## Ti2Ni4ZnAl in P-3m1
DFT-PBEsol results
mean density of states in a window of roughly ±0.2 eV centred on EF: 0.800 states/eV per atom
Voigt–Reuss–Hill shear modulus: 54.33 GPa
modulus of elasticity (Hill average): 147.3 GPa
elastic stiffness coefficient c11: 263.8 GPa
elastic stiffness coefficient c12: 132.0 GPa
elastic stiffness coefficient c13: 117.3 GPa

## rutile iridium oxide
DFT-PBEsol results
mean density of states in a window of roughly ±0.2 eV centred on EF: 0.477 states/eV per atom

## triclinic MnFeAu₄Pd₃ in P1̄, P-1 order with 67% unlike pairs
PBEsol+DMFT results
largest persistent d-electron local moment in the paramagnet: 4.100 μ_B
highest instantaneous on-site magnetic moment of the d electrons: 4.175 μ_B

## tetragonal Zr₃TiO₈ in I4̄2m
DFT-HSE06 results
calculated bandgap energy: 5.18 eV

## trigonal HfSn₃S₈ in P3m1
rev-vdW-DF2 results
E_f: -0.82 eV atom⁻¹

## rhombohedral CrTi₂ZrN₄ in R3m
DFT-PBEsol results
mean density of states in a window of roughly ±0.2 eV centred on EF: 0.336 states/eV per atom
spin polarisation near the Fermi level: -18.45 %
highest spin magnetic moment among all atomic sites: 2.122 μ_B

## Sc2Sn2O7 in C2/m
DFT (LDA) results
atomic volume: 14.1 A^3/atom

## tetragonal La₃Co₂O₇ in I4/mmm
MACE-MPA-0 (machine-learned potential) results
bulk modulus B: 131 GPa

## La6Bi3PSe2 in C2/m
MACE-MPA-0 (machine-learned potential) results
bulk modulus B: 53 GPa

## LaHgPb in P63mc
LAK results
mean density of states in a window of roughly ±0.2 eV centred on EF: 0.598 states/eV per atom

## CdSbP in C2
r2SCANh results
atomic volume: 26.7 A^3/atom

## Mn4AuC2As in P-6m2
PBEsol+SOC results
magnetic moment: 1.07 μB/atom

## orthorhombic MoNb₂WSe₈ in Pmm2
rVV10 results
bulk modulus B: 48 GPa

## Mn3Ge in Pm-3m, +4.5% shear strain between [001] and [110]
mBEEF results
remark: doubtful
energy relative to the unstrained structure: 5.988 meV/atom
σ_shear: 4.017 GPa

## TiTaNbN3 in P3m1, at 6 GPa
DFT-PBEsol results
mean density of states in a window of roughly ±0.2 eV centred on EF: 0.421 states/eV per atom

## SnCd3Se4 in I4/mmm
PET-OMat-S (machine-learned potential) results
remark: without LO-TO splitting
maximum zone-center phonon frequency (no LO-TO splitting): 137 cm-1